Simulation summary

According to r2SCAN meta-GGA, C2 N2 Ni1 in C2/m, No. 12 has a density of 2.42 g cm⁻³, a formation energy ΔEcp relative to the most competing phases of 299 meV atom⁻¹ and a cohesion energy of 5.60 eV atom⁻¹. Measurements on C2 N2 Ni1 (tetragonal) find a density of 2.393 g/cm³. At the r2SCAN meta-GGA level, Ag1 Pd2 Pt1 in R-3m, No. 166 shows a density of 13.83 g cm⁻³, a formation energy ΔEcp relative to the most competing phases of 23 meV atom⁻¹, a cohesion energy of 4.22 eV atom⁻¹ and a density of states at the Fermi energy of 0.99 per eV per atom. According to r2SCAN+rVV10, NaMnO2 in Pmmn has a density of 4.30 g cm⁻³, a formation energy ΔEcp relative to the most competing phases of 5 meV atom⁻¹ and a cohesion energy of 4.68 eV atom⁻¹. Experiment gives it a density of 4.2 g/cm³ (β). According to r2SCAN meta-GGA, Co1 Ir1 Mn1 Rh1 in P4/mmm, No. 123 has a density of 12.79 g cm⁻³, a cohesion energy of 5.30 eV atom⁻¹ and a density of states at the Fermi energy of 0.65 per eV per atom. According to r2SCAN meta-GGA, Lu1 O4 Ru1 in P2_12_12, No. 18 has a density of 7.87 g cm⁻³, a formation energy ΔEcp relative to the most competing phases of 97 meV atom⁻¹ and a cohesion energy of 5.84 eV atom⁻¹. According to DFT (PBE), K3 Ta1 Te4 in R3c, No. 161 has a density of 4.11 g cm⁻³ and a cohesion energy of 3.34 eV atom⁻¹. At the r2SCAN meta-GGA level, Cr3 Fe3 O8 in R-3m, No. 166 shows a density of 5.14 g cm⁻³, a formation energy ΔEcp relative to the most competing phases of 15 meV atom⁻¹, a cohesion energy of 5.38 eV atom⁻¹ and a density of states at the Fermi energy of 0.64 per eV per atom. At the r2SCAN meta-GGA level, Eu1 O7 Rb1 V2 in R3, No. 146 shows a density of 3.63 g cm⁻³, a formation energy ΔEcp relative to the most competing phases of 42 meV atom⁻¹ and a cohesion energy of 5.66 eV atom⁻¹. According to r2SCAN meta-GGA, Ni4 O9 Rb5 in Imm2, No. 44 has a density of 3.65 g cm⁻³, a formation energy ΔEcp relative to the most competing phases of 66 meV atom⁻¹ and a cohesion energy of 3.90 eV atom⁻¹. At the r2SCAN meta-GGA level, H4 Li6 Mg1 Si1 in I4/mmm, No. 139 shows a density of 1.24 g cm⁻³ and a cohesion energy of 2.43 eV atom⁻¹. At the r2SCAN meta-GGA level, Cr1 Na1 Te2 in P-3m1, No. 164 shows a density of 5.20 g cm⁻³ and a cohesion energy of 3.04 eV atom⁻¹. At the r2SCAN+D4 level, C1 I2 Y2 in R-3m, No. 166 shows a density of 5.40 g cm⁻³ and a formation energy ΔEcp relative to the most competing phases of -11 meV atom⁻¹.